Computed values

Calculations on ScInAl₂O₆ (space group R3, no. 146) with DFT-PBE yield a ΔE_mix vs. R3c InAlO₃ and R3c ScAlO₃ of 5.266 meV per atom.